According to r²SCAN+rVV10, a C atom (in C2H6HfN; bonded to 3 H and N; one of 2 alike) of the adsorbed product of the step O-H* + (O)2Hf(NMe2)2* → (O)3Hf(NMe2)* + HNMe2 (earlier: Hf(NMe2)4 binds at O-H and loses NMe2 as HNMe2, then the grafted group loses NMe2 as HNMe2 to another O-H) on hydroxylated monoclinic HfO2(-111), with 2.3 terminal OH and 2.3 bridging OH per nm² (coverage 0.76 per nm²) (remark: the product may have lower forms) has a shortest C–H bond length of 1.09 Å, a d_max(C–H) of 1.10 Å, a bonded C–N distance of 1.44 Å and a Δz above the uppermost heavy atom of the adsorbate-free surface of 3.6 Å.

According to r²SCAN, off-center H on the Al site in AlMo3 (space group Pm-3n) (remark: not checked against measurements) has an E_f − E_f,min for H sites, Mo-rich limit bounded by zero native defect formation energy of 1.18 eV, an E_f − E_f,min for H sites, Al-rich limit bounded by zero native defect formation energy of 3.25 eV and a formation energy relative to the most stable H site, at the midpoint of the chemical potential range of 2.22 eV.

According to r²SCAN (VASP), Te on Si's site at the intrinsic stacking fault on (111) in SiC (space group F-43m) (charge 0) (remark: the charge may not stay on the guest) has a Bader charge of Te at the site nearest the fault plane of 1.5 e, a closest tellurium–carbon contact at the position nearest the plane of the fault of 2.075 Å, a Te off-site displacement (site nearest the fault plane) of 0.01 Å, a QTAIM charge of Te at a site remote from the fault of 1.5 e, a smallest tellurium–carbon separation well away from the fault of 2.051 Å and an off-center displacement of Te far from the fault of 0.01 Å.

At the RPBE level, Ge segregant at the coincidence interface between Cu(111) and β-Si3N4(0001) (A = 0.50 nm² per solute, coincidence lattice of 9:1 surface meshes, azimuthal rotation 0°, Si3N4 strained by -0.3% and -0.3%) (remark: the same calculation in r2SCAN missed its lab check; an idealized interface, with no sites tried inside the Si3N4; the conductor would break within itself first; the fracture surfaces are metastable) shows a Rice-Wang change in work of separation per solute atom, solute on the Cu fracture surface (negative if embrittling) of -0.41 eV.

At the HISS level, a Si dangling bond (backed by two Si and one Ge) near the interface of HfO2/SiO2 on Si0.5Ge0.5(001) strained to Si (0.6 Å into the Si0.5Ge0.5 from interface 4, the lower (001) face of Si0.5Ge0.5 against SiO2) (remark: one site in one model; the same calculation in HSE06 failed its lab check on Si and SiC) shows an effective U for charge state 0 of 0.95 eV.

According to ωB97M-V//ωB97X-D3(BJ), gaseous ZnMe(OEt) (name: ethoxo(methyl)zinc) (remark: not checked against measurements; the ion is at best metastable) has an EA (adiabatic) of -0.17 eV and an anion vertical detachment energy of 0.71 eV.

At the PBE0-D3(BJ) level, gaseous TiCp(NEt2)3 shows a permanent dipole moment of 0.52 D, a HOMO energy level of -5.50 eV, a computed ε_LUMO − ε_HOMO of 4.76 eV, a zero-point vibrational energy (ZPVE) of 1320.9 kJ mol⁻¹, a standard molar entropy S°_m(298 K) of 711 J/(mol K) and a harmonic wavenumber of the strongest infrared band of 1041 1/cm.

According to transition-state theory on optB88-vdW//r²SCAN+rVV10, the reaction HfCp(NMe2)3 → C11H22HfN3* + H* (by C-H scission; HfCp(NMe2)3 = (cyclopentadienyl)tris(dimethylamido)hafnium) at a full inhibitor layer of butylphosphonic acid (bound by BuPO3H2 → PC4H10O3* + ½ H2; 5.4 per nm²), less one molecule per cell, on bare Cu(111) surface (A = 1.48 nm², P = 10 Pa) (remark: not checked against measurements; a surface atom is drawn up, over an unknown barrier; from a constrained structure, not a true saddle; the inhibitors move aside, over an unknown barrier; the reference layer relaxed to a lower form; with estimated vibrations) has a log k (base 10, k in s⁻¹) for the surface reaction from the adsorbed state at 250 °C of -11.5.

According to CCSD(T)//ωB97X-D3(BJ), the gas-phase dissociative ionization e⁻ + BMe(OH2) → B(OH2) + CH3⁺ + 2 e⁻ (remark: not checked against measurements) has a thermodynamic threshold energy at 0 K of 13.72 eV.

At the r²SCAN level, Er on Sn's site in rutile SnO2 (space group P42/mnm) (charge -1) shows a minimum principal value of the onsite force-constant tensor Φii of the erbium atom of 11.6 eV/Å², an on-site force constant of Er along the intermediate principal axis of 18.9 eV/Å² and an Er self-force constant along the stiffest principal axis of 23.1 eV/Å².

At the HSE level, the point defect N_Ge in alpha-Ge (most favourable atomic arrangement for each defect charge) shows a (0/-1) charge transition level above the VBM of 0.38 eV, a pressure coefficient of the energy separation from the VBM up to the (0/-1) level of 21 meV/GPa and a linear pressure coefficient of E_CBM − ε(0/-1) of 30 meV/GPa.

At the HISS level, S on Si's site next to interstitial N in diamond cubic Si (space group Fd-3m) (net spin 0 μB at charge +1 and 1 μB at charge 0) (remark: depends on the cell's size; such values missed their lab check) shows an E_opt (vertical), electron photoionization to the conduction band from charge 0 of 0.06 eV, a vertical emission energy for radiative capture of a hole by the defect in charge state 0 of 1.37 eV and a vertical absorption energy for exciting a valence band electron to the defect at charge +1 of 1.42 eV.

According to ωB97M(2)//PBE0-D3(BJ), the gas-phase reaction AlH2(NHMe) → AlH3 + HN=CH2 (remark: not checked against measurements) has a ΔH_rxn at 298 K of 205.1 kJ mol⁻¹.

At the B2GP-PLYP-D3(BJ)//ωB97X-D3(BJ) level, the gas-phase dissociative ionization e⁻ + TaF5(NHMe2) → TaF5 + HNMe2⁺ + 2 e⁻ (remark: not checked against measurements) shows a thermodynamic threshold energy at 0 K of 9.77 eV.

At the ωB97M-V//ωB97X-D3(BJ) level, the gas-phase ion-pair formation e⁻ + GeMe3(tBu) → GeMe3⁻ + tBu⁺ + e⁻ (remark: not checked against measurements) shows a thermodynamic threshold energy at 0 K of 8.48 eV.

According to HSE, monoclinic (P21/c) Hf0.5Zr0.5O2 with Eu on 6.25% of the cation sites and compensating vacancies on 1.56% of the O sites (stress-free, one quasi-random Hf15Zr15Eu2O63 cell) (remark: not checked against measurements) has a one third of the trace of the optical dielectric tensor of 4.33.

At the r²SCAN-D4//ωB97X-D3(BJ) level, the gas-phase dissociative electron attachment e⁻ + P(SiH3)3 → P(SiH3)2⁻ + SiH3 (remark: not checked against measurements) shows a thermodynamic threshold energy at 0 K of 0.64 eV.

At the LAK on r²SCAN geometries level, an O atom (bonded to 3 In and 1 Ga at 1.88 to 2.36 Å) in non-crystalline In–Ga–Zn oxide with [In]:[Ga]:[Zn] = 1:1:2 (quenched structure 2, no defects) (remark: such values missed their lab check; a learned potential made the glass) shows a ¹⁷O quadrupole coupling constant (C_Q) of 1.46 MHz.

According to PBE0-D4//rev-vdW-DF2, solid C2H8GeO (SMILES CO[CH2][GeH3]) (molecular crystal, space group Pna21, 8 formula units per primitive cell, hypothetical packing copied from the Si analogue) (remark: the same calculation in rev-vdW-DF2 missed its lab check on differences between like compounds) has an electronic sublimation energy (no vibrational corrections) of 46.0 kJ mol⁻¹, a latent heat of sublimation at 298 K, estimated by subtracting 2RT from the static energy of 41.0 kJ mol⁻¹ and a D4 contribution to ΔE_sub (static) of 44.8 kJ mol⁻¹.

At the r²SCAN+rVV10 level, Sn(NMe2)4 adsorbed on bare Co(0001) (intact molecule, surface coverage 0.68 nm^-2) (remark: at best metastable, as a reacted form is lower in r2SCAN+rVV10) shows an adsorbate charge state from Bader charge analysis (net charge, electron gain negative) of -0.28 e, a change in surface work function due to the adsorbate of -1.34 eV and an unsigned net spin moment of the adsorbate by Hirshfeld population analysis of 0.20 μB.

According to ωB97M-V//r²SCAN+rVV10, the reaction O-Mo(NMe2)3* → O-Mo(NMe2)(NMeCH2)* + HNMe2 (hydrogen transfer between ligands; following O-H* + Mo(NMe2)4 → O-Mo(NMe2)3* + HNMe2; the grafted Mo is bonded to one O of the surface) on hydroxylated (101) surface of α-cristobalite SiO2, 4.9 OH nm⁻², all single silanols (1.63 nm² supercell) (remark: not checked against measurements) has a reaction energy to the separated products of 1.40 eV, a pre-desorption reaction energy (to adsorbed products) of 0.30 eV and a product desorption energy of 1.10 eV.

At the PBE0-D3(BJ) level, the gas-phase reaction AlMe2(nBu) → AlHMe2 + C4H8 (C4H8: 1-butene) shows a magnitude of the imaginary frequency at the transition state of 582 1/cm, a breaking C-H bond length in the transition state of 1.781 Å, a breaking Al-C bond length in the transition state of 2.136 Å and a RTS(Al-H) for bond formation of 1.665 Å.

According to B3LYP-D4/C-PCM with 12 explicit outer waters, [Bi(C6H5N3)(H2O)7]³⁺ in aqueous solution (dodecahedral, singlet, ligand bound by 1 ring N, protonated at ring N; ligand, in any protonation state: benzotriazole) has an average distance from bismuth to the nitrogen donor in the ligand's ring of 2.596 Å, an average Bi–OH₂ bond length of 2.537 Å, a number of solute–outer water hydrogen bonds with the solute as donor of 12 and a count of accepted hydrogen bonds from outer-sphere water of 5.

According to r²SCAN with semicore states, an O atom (bonded to 3 Ga at 1.89 to 1.94 Å) in amorphous indium gallium oxide with an atomic In:Ga ratio of 1:5 (quenched structure 1, no defects) (remark: such values missed their lab check; a learned potential made the glass) has a ¹⁷O quadrupole coupling constant (C_Q) of 4.38 MHz.